SnSb2Te4, free-standing 2D crystal; r²SCAN; ionization potential (IP) 4.84 eV
boron nitride, free-standing 2D crystal, uniaxial Δa/a0 = +2.4% at fixed transverse dimensions, with a the shortest lattice vector; r²SCAN; ionization potential (IP) 6.09 eV
ordered W0.5Mo0.5Se2, free-standing 2D crystal; GGA-PBE; ionization potential (IP) 5.21 eV
tungsten(IV) telluride, free-standing 2D crystal; GGA-PBEsol; ionization potential (IP) 4.76 eV
WSeTe, free-standing 2D crystal; WC (remark: doubtful); ionization potential (IP) 5.42 eV
HfSnSeS3, free-standing 2D crystal, uniaxial Δa/a0 = +2% at fixed transverse dimensions, with a the shortest lattice vector; GGA-PBE; ionization potential (IP) 6.49 eV
Cd2ZnCl6, free-standing 2D crystal, using the Mg2ZnCl6 cell parameters; HSE06@PBE; ionization potential (IP) 8.72 eV
tungsten(IV) sulfide, free-standing 2D crystal, under an in-plane biaxial strain of +0.75%; GGA-PBE; ionization potential (IP) 5.69 eV
WMoS2Te2, sheet; r²SCAN (remark: doubtful); ionization potential (IP) 4.50 eV
CrFeBr6, sheet, -0.8% biaxial strain in its plane; GGA-PBEsol (remark: not the ground state); ionization potential (IP) 6.27 eV
CdSeMoO6, free-standing 2D crystal; LDA; ionization potential (IP) 8.59 eV
ZrAsBr, free-standing 2D crystal, under an in-plane biaxial strain of +4%; HSE (remark: doubtful); ionization potential (IP) 6.86 eV